According to r²SCAN+U, MgCoP4O12 (C2/c) has a vibrational free energy at 50 K of 99 meV atom⁻¹, a vibrational free energy at 100 K of 97 meV atom⁻¹, a vibrational free energy at 200 K of 91 meV atom⁻¹, a vibrational free energy at 298 K of 78 meV atom⁻¹, a vibrational free energy at 600 K of 10 meV atom⁻¹ and a vibrational free energy at 1000 K of -131 meV atom⁻¹.